Within PBE+U, Ba3RuCrO7 (I4mm) is found to have a lattice parameter a of 4.016 angstrom and a unit cell dimension c of 21.64 angstrom.
CdCoF4 (P4/mmm) was studied in DFT (LDA), where its lattice parameter a equals 3.571 angstrom, its unit cell dimension c equals 5.155 angstrom, its ρ_calc equals 6.250 g/cm³ and its nearest-neighbor distance averaged over all atoms equals 2.162 angstrom.